Computed values

compound  symmetry  system  theory  remark  result
Zn2SnO4  P4122  Ir on Sn's site  r2SCAN  the spin is unsure  unpaired electrons (charge +2) 3; unpaired electrons (charge +1) 2; unpaired electrons (charge 0) 1; unpaired electrons (charge -1) 0.0; local moment on the Ir atom (charge +2, in its PAW sphere) 1.43 μB; local moment on the Ir atom (charge +1, in its PAW sphere) 1.14 μB
MgZn7Se8  F-43m  Co on Mg's site, an ordered alloy  r2SCAN  -  unpaired electrons (charge +1) 4; unpaired electrons (charge 0) 3; unpaired electrons (charge -1) 2; local moment on the Co atom (charge +1, in its PAW sphere) 2.52 μB; local moment on the Co atom (charge 0, in its PAW sphere) 2.43 μB; local moment on the Co atom (charge -1, in its PAW sphere) 1.87 μB
Al8SbAs7  F-43m, no. 216  Cl dopant on a Sb site, alloy with ordered site occupancies  r2SCAN  -  unpaired electrons (charge +2) 0.0; unpaired electrons (charge +1) 1; unpaired electrons (charge 0) 0.0; local moment on the Cl atom (charge +1, in its PAW sphere) 0.00 μB
2H-molybdenum diselenide  -  Pt dopant on a Mo site  r2SCAN+rVV10  the spin is unsure  unpaired electrons (charge +1) 1; unpaired electrons (charge -1) 1; unpaired electrons (charge -2) 0.0; local moment on the Pt atom (charge +1, in its PAW sphere) 0.04 μB; local moment on the Pt atom (charge -1, in its PAW sphere) 0.05 μB